{"formula": "Cs2Sn3Sb2S10", "sg": "P21/c", "xc": "r2SCAN+rVV10", "formation energy [eV/atom]": -0.71}
{"formula": "BaAg2SiTe2Se2", "sg": "C2", "xc": "r2SCAN + SOC", "valence spin splitting [meV]": 7, "valence spin splitting coefficient α [eV Å]": 0.29, "conduction spin splitting [meV]": 5, "conduction spin splitting coefficient α [eV Å]": 0.21}
{"formula": "Sc2ZnSn2", "sg": "P4/mbm", "xc": "r²SCAN", "electrons per atom (filled shells, Sn 5p)": 3.3, "band centre from the Fermi level (filled shells, Sn 5p) [eV]": -3.19}
{"formula": "TaCrGaC", "sg": "P6_3mc", "xc": "r²SCAN", "states at the Fermi level per eV per atom of its element (Ta 5d)": 0.60, "states at the Fermi level per eV per atom of its element (Cr 3d)": 0.49, "states at the Fermi level per eV per atom of its element (Ga 4s)": 0.014, "states at the Fermi level per eV per atom of its element (Ga 4p)": 0.13, "states at the Fermi level per eV per atom of its element (C 2p)": 0.066}
{"formula": "CsYMgS3", "sg": "Cmcm", "xc": "HSE", "calculated band gap [eV]": 3.89}
{"formula": "KBiMgS3", "sg": "P2_1/m", "xc": "r2SCAN+rVV10", "volume [Å³/atom]": 28.1}
{"formula": "In4AtBr3", "sg": "Cmmm", "xc": "r2SCAN+rVV10", "electron effective mass [m_e]": 0.30}
{"formula": "CsTl(SO4)2", "sg": "R-3", "xc": "r2SCAN shifted to the HSE06 gap", "refractive index at long wavelengths": 1.69, "electronic permittivity": 2.84, "refractive index at 589 nm": 1.71, "birefringence at long wavelengths": 0.024, "birefringence at 589 nm": 0.030, "Abbe number": 32}
{"formula": "Mn6AlGe", "sg": "P4/mmm", "xc": "r²SCAN", "log moment slope with log volume": 0.97, "hydrostatic bulk modulus [GPa]": 95.7}
{"formula": "Ag2MgSnTe4", "sg": "I-4", "xc": "r2SCAN+rVV10", "bulk modulus [GPa]": 42}
{"formula": "Pd8TeSe2", "sg": "C2/m", "xc": "r²SCAN", "nearest neighbours (Pd–Se) [Å]": 2.46, "nearest neighbours (Pd–Te) [Å]": 2.63}
{"formula": "CoRhF6", "sg": "C2", "xc": "r2SCAN+U", "other spins edge below the valence band top [eV]": 0.25, "other spins edge above the conduction band bottom [eV]": 2.10}
{"formula": "In2(SO4)3·5H2O", "sg": "P-1", "xc": "r2SCAN+rVV10", "calculated least direct gap slope with log volume [eV]": -3.38, "hydrostatic bulk modulus [GPa]": 32.6}
{"formula": "MgAg3ZnAl", "sg": "Cmcm", "xc": "r²SCAN", "electrons per atom (filled shells, Ag 4d)": 9.8, "band centre from the Fermi level (filled shells, Ag 4d) [eV]": -5.52, "electrons per atom (filled shells, Zn 3d)": 10, "band centre from the Fermi level (filled shells, Zn 3d) [eV]": -7.86, "electrons per atom (filled shells, Al 3p)": 3.1, "band centre from the Fermi level (filled shells, Al 3p) [eV]": -3.49}
{"formula": "La2Cu3SnGe4", "sg": "P-4m2", "xc": "r²SCAN", "colour CIELAB (L*)": 80, "colour CIELAB (a*)": 1, "colour CIELAB (b*)": 2, "colour CIELAB (C*)": 2}
{"formula": "Na6Fe2(CO3)4(SO4)", "sg": "Fddd", "xc": "r2SCAN+U", "elastic constant (C11) [GPa]": 113, "elastic constant (C12) [GPa]": 43.4, "elastic constant (C13) [GPa]": 41.2, "elastic constant (C22) [GPa]": 98.6, "elastic constant (C23) [GPa]": 40.6, "elastic constant (C33) [GPa]": 98.5}